DFT results

[HSE06 on r2SCAN geometries] InGaZnO4 in a low-density amorphous state at 5.24 g/cm³, Ga atom (bonded to 4 O; 2.54 Å from the defect) at interstitial H (charge -1; as a hydroxyl; nearest metals Zn at 2.5 Å, Ga at 2.5 Å, In at 2.6 Å, In at 2.7 Å and Zn at 3.0 Å) (remark: such values missed their lab check; a learned potential made the glass; metals trap two of the electrons, and in HSE06 such forms are almost never as stable as charge +1; includes a lasting rearrangement of the glass): quadrupole coupling C_Q of ⁷¹Ga = -23.0 MHz